Within r2SCAN+rVV10, W-substitutional Mo in freestanding ML 2H-WSe₂ (remark: not checked against measurements) is found to have a formation energy when neutral (from bcc Mo and bcc W) of -0.44 eV.